Ir(CH₂CHCH₂)(CO)₃(a) → Ir(CH₂CCH₂)(CO)₃(a) + H(a) on the Ir(211) surface with a preadsorbed hydrogen density of 5.5 atoms/nm², slab area 1.82 × 10⁻¹⁴ cm² per cell by harmonic transition-state theory on rev-vdW-DF2 (remark: this method missed its lab check on clean surfaces' barriers; an adsorbed state may be short-lived; it may split as it lands; may be too fast, as any rise to the separated fragments isn't counted) -> log10 k_f(200 °C) in s⁻¹ 10.2, log10 k_f(300 °C) in s⁻¹ 10.6, log10 k_f(400 °C) in s⁻¹ 10.8
aqueous cleavage of the Si-O bond of Si(SiH3)3-OH (a cluster model of silicon) by OH⁻, explicit solvation by 3 further H2O, 1 mol dm⁻³ etchant, by an associative mechanism by DLPNO-CCSD(T)/CBS//B3LYP-D4 plus ωB97M-V/SMD solvation (remark: this method missed its lab check) -> ΔG‡(25 °C, largest rise from reactants or any earlier minimum) 63.4 kJ/mol, lg(k/s⁻¹) per bond from Eyring theory at 25 °C and c(etchant) = 1 mol/L 1.7
amorphous oxide with a metal composition of In:Ga:Zn = 10:1:1, In atom (bonded to 5 O; 3.94 Å from the defect) at an O vacancy holding one H (charge +1; as H on metal; the missing O was bonded to 3 In and 1 Zn; nearest metals In at 2.2 Å, In at 2.3 Å, Zn at 2.7 Å, In at 2.7 Å and Zn at 3.6 Å) by r2SCAN meta-GGA (remark: not checked against measurements; a learned potential made the glass; without the cell's charged background, about 0.2 eV higher per unit of positive charge; with the core hole its sign may differ) -> initial-state In 1s core-level shift (CLS) from the mean In binding energy in the defect-free film 0.02 eV, initial-state In 1s core-level shift (CLS) from the same atom's binding energy in the pristine structure 0.04 eV
the reactant complex of the gas-phase silylation InCl3 + Si2Cl6 → In(SiCl3)Cl2 + SiCl4, singlet by ωB97X-D3(BJ) -> separation of the silicon and chlorine atoms between which the reaction forms a bond 3.65 Å, MBO(Si–Cl) for the bond formed during the reaction 0.03
wurtzite zinc oxide, silver substituting for zinc, defect charge of -1 by r2SCAN meta-GGA (remark: rough, as an atom is too loosely held to be harmonic) -> on-site IFC of Ag (softest axis) 3.9 eV/Å², middle eigenvalue of the on-site force-constant matrix of Ag 3.9 eV/Å², Ag self-force constant along the stiffest principal axis 5.2 eV/Å²
diamond cubic Si (Fd-3m), Pt on Si's site next to Sn on Si's site, charge +1, spin 1/2, about Cs symmetry by PBEsol on HSE06 geometries -> summed spin population Σρ(Pt) 0.15 electrons, summed spin population Σρ(Si) 0.84 electrons, summed spin population Σρ(Sn) 0.01 electrons
Ge(100)-(2×1), with one Br on each dimer atom, etch step (*Ge)2(*GeBr)GeBr + Br2(g) → (*Ge)(*GeBr)GeBr2 + *GeBr (Br2 breaking the Ge-Ge back bond), 1.28 nm² cell by r2SCAN+rVV10 (remark: its k-points omit Γ, so the gap may be too wide) -> position of the slab's highest filled level prior to reaction, with the vacuum level set to zero -6.04 eV, E_LUMO (slab, before reaction, vs. vacuum) -4.78 eV, E_HOMO − E_vac of the slab (after the step, any gaseous product desorbed) -6.10 eV, bottom of the slab's unoccupied states relative to vacuum at the end of the step, with any evolved gas removed -4.96 eV
CaF2 (Fm-3m), interstitial Cu, in the lowest form on its migration path by r2SCAN meta-GGA (remark: a rival form or path lies close; the supercell may bias an open shell's anisotropy; not checked against measurements) -> minimum principal component of the elastic dipole tensor, charge state +2, Fermi level at the valence band maximum (positive for expansion) 8.2 eV, intermediate principal component of the defect elastic dipole in charge state +2, Fermi energy at the valence-band maximum, positive for a defect that expands the host 10.9 eV, largest principal value of the elastic dipole tensor in charge state +2 with the Fermi level at the VBM (positive for lattice expansion) 13.2 eV